alpha-aluminum(III) oxide (space group R-3c, no. 167), complex formed by substitutional C on the Al site and the Al vacancy (CAl–VAl), charge 0, spin 1, about C1 symmetry, nucleus: Al with 6 O at 1.84 to 1.98 Å, 1.87 Å from the atom with the most spin by HSE06 (remark: the ground state is unsure) -> ²⁷Al nuclear quadrupole coupling constant (NQCC) -2.83 MHz, η_EFG 0.46, local spin population from Voronoi analysis -0.008 electrons, local s-channel spin population (PAW-sphere projection) -0.003 electrons, Np↑ − Np↓ in the atom's PAW sphere -0.005 electrons, atomic d spin population ρd (PAW sphere) -0.001 electrons